Calculated properties

antiperovskite Sc3InN in Pm-3m by r²SCAN → near-Fermi-level density of states (DOS, window half-width ≈ 0.2 eV) 0.475 states/eV per atom, Drude ħω_p (rms average over x, y and z) 2.967 eV, direction-averaged resistivity scaling figure of merit (ρ0λ) 19.89 10⁻¹⁶ Ω m²
Zn2HfO4 in C2/m by DD-RSH-CAM → calculated Eg 6.2 eV
Ni-Au compound NiAu7 in Fm-3m by LDA → volume per atom 16 A^3/atom
MgB2GeN4 in I-42m, uniaxial strain ε = +2.4% along [100] by GGA-PBEsol → min. optical phonon freq. at Γ (imag. as negative) 309.9 cm^-1, relative permittivity εr (electronic contribution, averaged over directions) 5.421, long-wavelength index of refraction (isotropic average) 2.328